Computed values

ωB97M-V//ωB97X-D3(BJ) run on gaseous Ti(NH2)(NMe2)⁺, cation of: amido(dimethylamido)titanium finished: ground-state spin multiplicity (2S + 1) = 2
DD-PBE0 on r2SCAN geometries run on amorphous SiO2 with one added Mg atom, mean of per-cell minimum-energy sites (remark: not checked against measurements; a learned potential made the glass) finished: (2+/0) defect level above the top of the valence band = 6.33 eV
rev-vdW-DF2//r2SCAN+rVV10 run on methylated amorphous SiO2 (a model of SiOCH), with 2.8 Si-CH3 and 1.4 OH per nm², reaction MeSH → SMe* + H* (by S-H scission, opening one of the surface's Si-O bonds; MeSH = methanethiol), 1.45 nm² cell (remark: r2SCAN+rVV10 missed its lab check on barriers; one patch of a glass that a learned potential made; the slab may have a lower form) finished: energy barrier with respect to the adsorbed state = 1.47 eV, saddle-point energy relative to the isolated reactants = 0.92 eV
B2GP-PLYP-D3(BJ)//ωB97X-D3(BJ) run on the gas-phase ion-pair formation e⁻ + IrO2F2 → IrO2F⁺ + F⁻ + e⁻ (remark: not checked against measurements; spin-contaminated) finished: thermochemical threshold at 0 K = 9.66 eV
HSE06 on r2SCAN geometries run on amorphous In-Ga-Zn-O (In:Ga:Zn = 5:1:3), O atom (bonded to 2 In and 1 Zn; 3.12 Å from the defect) at interstitial H (charge +1; as a hydroxyl; nearest metals Zn at 2.4 Å, In at 2.7 Å, In at 2.9 Å, In at 2.9 Å and In at 2.9 Å) (remark: such values missed their lab check; a learned potential made the glass; includes a lasting rearrangement of the glass) finished: ¹⁷O quadrupolar coupling constant C_Q = 5.61 MHz
HSE06 on r2SCAN geometries run on amorphous In-Ga-Zn-O (In:Ga:Zn = 1:3:6), Zn atom (neighbours O at 1.92, 1.93, 1.99 and 2.08 Å; nearest metal Zn at 2.84 Å; 4.91 Å from the defect) at an O vacancy holding one H (charge 0; as H on metal; the missing O was bonded to 1 Ga and 3 Zn; nearest metals Ga at 1.8 Å, Zn at 1.9 Å, Zn at 2.4 Å, Zn at 2.7 Å and Ga at 2.9 Å) (remark: a learned potential made the glass; it may ionize in a larger cell; this form is never the stable one in HSE06) finished: Ns↑ − Ns↓ in the atom's PAW sphere = 0.005 electrons, p spin population ρp inside the atom's PAW sphere = 0.004 electrons, nd↑ − nd↓ in the atom's PAW sphere = 0.001 electrons
LAK on r2SCAN geometries run on amorphous In-Zn mixed oxide with a molar In-to-Zn ratio of 1:3, Zn atom (bonded to 5 O; 3.27 Å from the defect) at an O vacancy (charge 0; the missing O was bonded to 2 In and 2 Zn; nearest metals In at 1.7 Å, Zn at 2.3 Å, In at 2.5 Å, Zn at 2.6 Å and Zn at 3.1 Å) (remark: such values missed their lab check; a learned potential made the glass; it may ionize in a larger cell; includes a lasting rearrangement of the glass) finished: C_Q(⁶⁷Zn) = 24.3 MHz
r2SCAN-D4//ωB97X-D3(BJ) run on Br⁻ + SiHBr2⁺ ion-pair channel of gas-phase SiHBr3 under electron impact (remark: not checked against measurements) finished: thermochemical threshold at 0 K = 8.21 eV
r2SCAN+rVV10 run on HF adsorbed on bare monoclinic ZrO2(-111), coverage 0.75 per nm², intact (remark: not checked against measurements; at best metastable, as a reacted form is lower in r2SCAN+rVV10) finished: electronic adsorption energy ΔE_ads, exothermic negative = -0.43 eV
scalar-relativistic LDA run on isolated system of one neutral tin atom and one neutral tungsten atom, lowest-energy electronic solution found, head-on encounter, energy as ECM (remark: not checked against measurements; lacks spin-orbit coupling, which matters here) finished: minimum approach distance at an energy of 1 eV = 1.968 angstrom, minimum approach distance at an energy of 3 eV = 1.891 angstrom, minimum approach distance at an energy of 10 eV = 1.727 angstrom, minimum approach distance at an energy of 30 eV = 1.511 angstrom, minimum approach distance at an energy of 100 eV = 1.236 angstrom
r2SCAN-D4//rev-vdW-DF2 run on solid Y(diglyme)(hfac)3, molecular crystal, space group Pna21, 4 formula units per primitive cell, hypothetical packing copied from the Tb analogue (remark: the same calculation in rev-vdW-DF2 missed its lab check on differences between like compounds) finished: sublimation energy excluding zero-point and thermal contributions = 141.5 kJ mol⁻¹, ΔH_subl at 298 K (est., static energy less 2RT) = 136.5 kJ mol⁻¹, D4 London dispersion contribution to the sublimation energy (no vibrations) = 80.9 kJ mol⁻¹
HSE06 ΔSCF on r2SCAN+rVV10 geometries run on OH-terminated amorphous HfO2 (6.7 OH nm⁻²), C atom (bonded to H, O and C, and to O of the surface) of intact adsorbed butanal, surface coverage 0.84 nm⁻² (remark: not checked against measurements; one small patch, and a learned potential made the glass; a bond of the surface opens) finished: core-level C 1s binding-energy shift (relative to C bonded to H, O and C in gaseous butanal) = -1.35 eV